A phosphorus–bismuth defect pair (P_Ge–Bi_Ge) in diamond-cubic Ge (at the measured lattice, charge +1, spin 1/2, about Cs symmetry, nucleus: Ge with 3 Ge at 2.42 to 2.44 Å and 1 Bi at 2.70 Å, 4.52 Å from the atom with the most spin, mean of 2 alike) was studied in HSE06 (remark: this charge is never the stable one; the isotropic part lacks core polarization), where its ⁷³Ge hyperfine principal value A_1 (ordered by increasing magnitude) equals -12.1 MHz, its principal HFCC A(⁷³Ge), intermediate in magnitude equals -12.6 MHz and its ⁷³Ge A-tensor eigenvalue of largest magnitude equals -26.0 MHz.